Mg2MoWSe8 (#3) was studied in TM (remark: doubtful: it includes the strain energy of another functional's geometry), where its enthalpy of mixing ΔH_mix from the P2/c end members MgMoSe4 and MgWSe4 equals -0.294 meV per atom.